{"compound": "Ba2LaF7", "space_group": "Immm", "system": "(010) surface", "method": "DFT-r2SCAN", "surface energy [J/m2]": 0.51}
{"compound": "orthorhombic Al4CN2O", "space_group": "No. 31", "method": "DFT-r2SCAN", "magnetic moment [μB/atom]": 0.00}
{"compound": "orthorhombic niobium vanadium telluride (NbVTe5)", "space_group": "No. 63", "system": "NSP calculation", "method": "r2SCAN+rVV10", "calculated band gap [eV]": 0.00}
{"compound": "triclinic calcium copper nitride (Ca2Cu5N3)", "space_group": "No. 1", "method": "DFT-r2SCAN", "remark": "the magnetic order is undecided", "magnetic moment [μB/atom]": 0.01}
{"compound": "orthorhombic iron selenide (Fe2Se3)", "space_group": "No. 36", "method": "DFT-r2SCAN", "shear modulus [GPa]": 14, "Young's modulus [GPa]": 36}
{"compound": "Cs2NbCrAs4", "space_group": "Ccce", "method": "DFT-r2SCAN", "bulk modulus [GPa]": 24}
{"compound": "scheelite-type CaMoO4", "space_group": "I41/a", "system": "(001) surface", "method": "DFT-r2SCAN", "surface energy [J/m2]": 0.56}
{"compound": "orthorhombic cerium rhenium ruthenium boride (CeReRuB6)", "space_group": "No. 44", "method": "DFT-r2SCAN", "formation energy [eV/atom]": -0.50}